Compound & Symmetry & Theory & net magnetic moment μ [μ_B/atom] \\
\hline
C$_{32}$H$_{22}$CuN$_{8}$O$_{4}$S$_{4}$ & P1 & B1WC & 0.0 \\